| formula | space group | system | theory | surface energy [J/m2] |
|---|---|---|---|---|
| Si2CGe | P3m1 | (11-20) slab, 5.2 Å film | r²SCAN | 0.71 |